Calculated properties

## ZrIr4Zn2Ga in P4/mmm
r2SCAN results
absorptive part of the interband relative permittivity at 0.5 eV: 23
absorptive part of the interband relative permittivity at 0.75 eV: 17
absorptive part of the interband relative permittivity at 1 eV: 15
absorptive part of the interband relative permittivity at 1.25 eV: 16
absorptive part of the interband relative permittivity at 1.5 eV: 18
absorptive part of the interband relative permittivity at 2 eV: 16